According to r2SCAN+SOC, tantalum (Ta) (#225) (remark: doubtful: it includes the strain energy of another functional's geometry) has an energy relative to the bcc structure of 234.9 meV/atom.